With RPBE//rev-vdW-DF2, we obtain for HI(ads) → H(ads) + I(ads) over Mo(110) at 3.6 nm⁻² PF3 precoverage (in-plane cell area 1.12 nm²) (remark: any barrier to entering the layer is left out; the saddle is mainly another motion than the bond's breaking; the top lies below the separated reactants or products) an E_TS − E(gas-phase reactant) of -0.40 eV.
Calculations on the reaction Co(EtCp)2* → Co(cyclo[C(CHCH3)CHCHCHCH])(EtCp)* + H* on Si-terminated CoSi2(111) precovered with 4.0 CH3 per nm² (1.49 nm² cell) with RPBE//rev-vdW-DF2 (remark: any barrier to entering the layer is left out) yield an E_TS − E(gas-phase reactant) of 1.52 eV.